monoclinic ordered CuGaS0.5Te1.5 (Pc, No. 7), 42% unlike-species pairs, P1 ordering
functional: DFT (LDA)
theoretical band gap: 0.00 eV

MoP2 (Pa-3)
functional: vdW-DF-cx
magnetic moment: 0.60 μB per atom